{"compound": "As2S3", "space_group": "P21/c", "system": "sheet, layer count 2", "method": "PBEsol+D3(BJ)", "ionization potential (IP) [eV]": 5.73}
{"compound": "TiPt3SSe7", "space_group": "Pm", "method": "rev-vdW-DF2", "N(E) within ~0.4 eV of EF [states/eV per atom]": 0.258}
{"compound": "alpha-Fe(110) slab", "system": "7.9 Å thin film", "method": "PBE", "N(E) within ~0.2 eV of EF [states/eV per atom]": 1.216, "spin polarization P close to the Fermi level [%]": 22.65, "maximum local spin moment [Bohr magnetons]": 2.425}
{"compound": "I-Cu2WS4", "system": "sheet, 1L", "method": "HSE03", "ionization potential (IP) [eV]": 6.28}
{"compound": "antifluorite Mg2Sn", "space_group": "Fm-3m", "system": "(111) surface, 3.9 Å film", "method": "r2SCAN", "ionization potential (IP) [eV]": 3.79}
{"compound": "Hf3Zr2(001) slab", "space_group": "C2/m", "system": "21.7 Å thin film", "method": "LDA", "remark": "doubtful: it includes the strain energy of another functional's geometry", "specific surface energy [J/m2]": 2.22}
{"compound": "Pt2GeSi(010) slab", "space_group": "P21/m", "system": "7.4 Å thin film", "method": "LDA", "N(E) within ~0.2 eV of EF [states/eV per atom]": 0.388}
{"compound": "hexagonal diamond Si", "space_group": "P63/mmc", "system": "Li_{i}[0], 36-atom supercell", "method": "PBEsol", "maximum atomic displacement in the host lattice [Å]": 0.074}
{"compound": "Ti7Nb3Si6", "space_group": "P-62m", "method": "PBEsol", "N(E) within ~0.4 eV of EF [states/eV per atom]": 0.846}
{"compound": "Co3Ge2S2", "space_group": "R-3m", "method": "PET-OMat-S (machine-learned potential)", "K0 [GPa]": 108}
{"compound": "Ge3Si3N8", "space_group": "R3", "system": "neutral N vacancy (next to 1 Ge and 2 Si), 28-atom cell", "method": "optB86b-vdW", "net magnetic moment of the simulation cell (spin only) [Bohr magnetons]": 0.999, "maximum local spin moment [Bohr magnetons]": 0.192}
{"compound": "CsRbPdCl6", "space_group": "F-43m", "method": "PET-MAD-S 1.6 (machine-learned potential)", "elastic Debye temperature θD [K]": 155.6}
{"compound": "Al2O3", "system": "(0001) film, thickness of about 9 Å, with substitution of the outermost Al by In", "method": "PBE", "computed band-gap energy [eV]": 1.96}
{"compound": "Li2AuAlAs2", "space_group": "R3m", "method": "r2SCAN", "N(E) within ~0.4 eV of EF [states/eV per atom]": 0.092}
{"compound": "MgSn4GeO6", "space_group": "Pmm2", "system": "N substituting for O (next to 2 Mg), 1 in 12", "method": "rVV10", "energy of substitution [eV]": 4.29}
{"compound": "MnFe(110) slab", "space_group": "P4/mmm", "system": "3.4 Å thin film", "method": "PBE", "remark": "doubtful: it includes the strain energy of another functional's geometry", "specific surface energy [J/m2]": 3.26}